{"formula": "rhombohedral lanthanum oxyfluoride", "sg": "R-3m, no. 166", "case": "interstitial F, under the most favorable growth conditions for the defect", "xc": "r²SCAN with HSE06 band edges", "formation energy with Fermi level in mid gap [eV]": -0.24}
{"formula": "Mg2SiO4 (magnesium orthosilicate)", "sg": "P-3m1, no. 164", "case": "interstitial Mg, under the most favorable growth conditions for the defect", "xc": "r²SCAN with HSE06 band edges", "remark": "further charges may be stable", "formation energy with Fermi level in mid gap [eV]": 0.59}
{"formula": "2-manganese tetraphosphide", "case": "As substitutional on P, 2i site at (0.3, 0.65, 0.42), under the growth conditions most favorable for the defect", "xc": "r²SCAN with HSE06 band edges", "remark": "further charges may be stable", "formation energy with Fermi level in mid gap [eV]": 0.32}
{"formula": "Ba2Sn", "sg": "Pnma, no. 62", "case": "Gd substitutional on Ba, Wyckoff 4c, x = 0.15, y = 0.25, z = 0.58, in the chemical potential limit that most favors the defect", "xc": "r²SCAN with HSE06 band edges", "remark": "further charges may be stable", "formation energy with Fermi level in mid gap [eV]": 0.16}
{"formula": "MgCd4S5", "sg": "I-4, no. 82", "case": "interstitial Cd, under the most favorable growth conditions for the defect", "xc": "r²SCAN+rVV10 with HSE06 band edges", "remark": "further charges may be stable", "formation energy with Fermi level in mid gap [eV]": 0.65}
{"formula": "PbUO4 (lead uranate)", "sg": "Pbcm, no. 57", "case": "Nb substitutional on U, under the most favorable growth conditions for the defect", "xc": "r²SCAN with HSE06 band edges", "formation energy with Fermi level in mid gap [eV]": 0.62}
{"formula": "xenotime terbium orthophosphate", "case": "Mn substitutional on Tb, under the most favorable growth conditions for the defect", "xc": "r²SCAN with HSE06 band edges", "formation energy with Fermi level in mid gap [eV]": -0.32}
{"formula": "Sc2W3O12", "sg": "Pbcn", "case": "F on O's site, site 8d at 0.17 0.36 0.2, in the growth that favours it most", "xc": "r²SCAN with HSE06 band edges", "formation energy with Fermi level in mid gap [eV]": 0.62}
{"formula": "rhombohedral BaTiO3", "sg": "R3m", "case": "interstitial Ti, in the growth that favours it most", "xc": "r²SCAN with HSE06 band edges", "remark": "further charges may be stable", "formation energy with Fermi level in mid gap [eV]": -0.47}
{"formula": "WO3", "sg": "P21/c", "case": "Sn on W's site, in the growth that favours it most", "xc": "r²SCAN with HSE06 band edges", "formation energy with Fermi level in mid gap [eV]": 3.16}
{"formula": "AlSnSbO6", "sg": "P-31c", "case": "Sn on Sb's site, in the growth that favours it most", "xc": "r²SCAN with HSE06 band edges", "remark": "further charges may be stable", "formation energy with Fermi level in mid gap [eV]": 1.59}
{"formula": "ceria (CeO2)", "sg": "Fm-3m", "case": "Tm on Ce's site, in the growth that favours it most", "xc": "r²SCAN with HSE06 band edges", "remark": "further charges may be stable", "formation energy with Fermi level in mid gap [eV]": 0.61}
{"formula": "AgTaO3 (silver tantalate)", "sg": "R-3c, no. 167", "case": "Ta-on-Ag antisite, chemical potential limit: equilibrium with host decomposition phases", "xc": "r²SCAN with HSE06 band edges", "remark": "further charges may be stable", "formation energy with Fermi level in mid gap [eV]": 2.60}
{"formula": "BaNbSbO6", "sg": "P-31c, no. 163", "case": "Ti substitutional on Nb, under the most favorable growth conditions for the defect", "xc": "r²SCAN with HSE06 band edges", "formation energy with Fermi level in mid gap [eV]": 0.86}
{"formula": "SrSnO3 (strontium stannate)", "sg": "Imma, no. 74", "case": "Al substitutional on Sn, under the most favorable growth conditions for the defect", "xc": "r²SCAN with HSE06 band edges", "remark": "further charges may be stable; The perfect crystal gains by a distortion that a defect or a carrier set off in another calculation, so it is probably unstable at 0 K, and these numbers are for the undistorted form", "formation energy with Fermi level in mid gap [eV]": 1.08}
{"formula": "In7AlAs8", "sg": "F-43m, no. 216", "case": "interstitial In, under the most favorable growth conditions for the defect", "xc": "r²SCAN+rVV10 with HSE06 band edges", "remark": "further charges may be stable", "formation energy with Fermi level in mid gap [eV]": 1.80}
{"formula": "Sr2InNbO6", "sg": "P21/c", "case": "In on Sr's site, in the growth that favours it most", "xc": "r²SCAN with HSE06 band edges", "formation energy with Fermi level in mid gap [eV]": 0.64}
{"formula": "Ti3Sn7O20", "sg": "Cmmm, no. 65", "case": "interstitial Ti, under the most favorable growth conditions for the defect", "xc": "r²SCAN with HSE06 band edges", "remark": "further charges may be stable", "formation energy with Fermi level in mid gap [eV]": -0.12}
{"formula": "BaMo3O10 (barium trimolybdate)", "sg": "P21/c, no. 14", "case": "Y substitutional on Ba, under the most favorable growth conditions for the defect", "xc": "r²SCAN with HSE06 band edges", "remark": "further charges may be stable", "formation energy with Fermi level in mid gap [eV]": 0.51}
{"formula": "double perovskite Ba2InSbO6", "case": "La substitutional on Ba, under the most favorable growth conditions for the defect", "xc": "r²SCAN with HSE06 band edges", "remark": "further charges may be stable", "formation energy with Fermi level in mid gap [eV]": -1.18}
{"formula": "CsAgO", "sg": "I4/mmm, no. 139", "case": "Ba substitutional on Cs, under the most favorable growth conditions for the defect", "xc": "r²SCAN+rVV10 with HSE06 band edges", "remark": "further charges may be stable", "formation energy with Fermi level in mid gap [eV]": 0.69}
{"formula": "MgCoBO4", "sg": "Pnma, no. 62", "case": "Co-on-Mg antisite, under the most favorable growth conditions for the defect", "xc": "r²SCAN with HSE06 band edges", "formation energy with Fermi level in mid gap [eV]": 0.37}
{"formula": "NASICON-type NaHf2(AsO4)3", "case": "Na-on-Hf antisite, under the most favorable growth conditions for the defect", "xc": "r²SCAN with HSE06 band edges", "formation energy with Fermi level in mid gap [eV]": 2.94}
{"formula": "BaNdGaO4", "sg": "P212121, no. 19", "case": "Gd substitutional on Nd, under the most favorable growth conditions for the defect", "xc": "r²SCAN with HSE06 band edges", "remark": "further charges may be stable", "formation energy with Fermi level in mid gap [eV]": 0.18}
{"formula": "BaTi4O9 (barium tetratitanate)", "sg": "Pmmn, no. 59", "case": "K substitutional on Ba, under the most favorable growth conditions for the defect", "xc": "r²SCAN with HSE06 band edges", "formation energy with Fermi level in mid gap [eV]": 0.16}
{"formula": "NaW2O5(AsO4)", "sg": "P212121, no. 19", "case": "F substitutional on O, Wyckoff position 4a at (0.05, 0.75, 0.9), chemical potentials most favourable to the defect", "xc": "r²SCAN with HSE06 band edges", "remark": "further charges may be stable", "formation energy with Fermi level in mid gap [eV]": -0.67}
{"formula": "Ag2GaAlO4", "sg": "P-3m1, no. 164", "case": "Mg substitutional on Ga, chemical potential limit: equilibrium with host decomposition phases", "xc": "r²SCAN with HSE06 band edges", "remark": "further charges may be stable", "formation energy with Fermi level in mid gap [eV]": 0.97}
{"formula": "BaNiO2", "sg": "Cmcm, no. 63", "case": "K substitutional on Ba, under the most favorable growth conditions for the defect", "xc": "r²SCAN with HSE06 band edges", "remark": "further charges may be stable", "formation energy with Fermi level in mid gap [eV]": -0.45}
{"formula": "LaMg2NbN4", "sg": "Pmn21, no. 31", "case": "W substitutional on Nb, under the most favorable growth conditions for the defect", "xc": "r²SCAN with HSE06 band edges", "remark": "further charges may be stable", "formation energy with Fermi level in mid gap [eV]": -0.45}
{"formula": "Ba2OSe", "sg": "Pmn21", "case": "O on Se's site, in the growth that favours it most", "xc": "r²SCAN+rVV10 with HSE06 band edges", "formation energy with Fermi level in mid gap [eV]": 0.39}
{"formula": "α-Ga4GeO8", "sg": "C2/m, no. 12", "case": "Al substitutional on Ge, under the most favorable growth conditions for the defect", "xc": "r²SCAN with HSE06 band edges", "formation energy with Fermi level in mid gap [eV]": 0.92}
{"formula": "clinoenstatite (magnesium metasilicate)", "sg": "P21/c, no. 14", "case": "Ni substitutional on Mg, Wyckoff position 4e (0.25, 0.65, 0.47), at the chemical potential limit most favorable to the defect", "xc": "r²SCAN with HSE06 band edges", "remark": "further charges may be stable", "formation energy with Fermi level in mid gap [eV]": 0.13}